{"formula": "a-InGaZnO4 (low density, 4.75 g/cc)", "case": "In atom (neighbours O at 2.07, 2.10, 2.11, 2.12 and 2.24 Å; nearest metal Ga at 2.84 Å; 5.09 Å from the defect) at an O vacancy (charge +1; the missing O was bonded to 1 In and 2 Ga; nearest metals In at 1.8 Å, Ga at 1.8 Å, Ga at 2.8 Å, Ga at 3.2 Å and Zn at 3.6 Å)", "xc": "HSE06 on r2SCAN geometries", "remark": "not checked against measurements; a learned potential made the glass; this method's Ga and In couplings were 30 to 70% too small in two measured radicals; the isotropic part lacks core polarization; this form is never the stable one in HSE06", "isotropic ¹¹⁵In HFCC [MHz]": 204, "principal ¹¹⁵In hyperfine coupling constant of least magnitude [MHz]": 197, "¹¹⁵In HFCC (intermediate-magnitude principal component) [MHz]": 198, "principal ¹¹⁵In hyperfine coupling constant of greatest magnitude [MHz]": 217}